DFT results

Formula & Theory & Remark & Diffusion barrier of the Sb_RhV_Rh pair along [11̄0] [eV] & Diffusion barrier of the Sb_RhV_Rh pair along [332̄] [eV] \\
\hline
diffusion of Sb along the Σ11 (113)[11̄0] symmetric tilt GB in fcc Rh & DFT-PBEsol & the same calculation in r2SCAN missed its lab check & 1.32 & 2.24 \\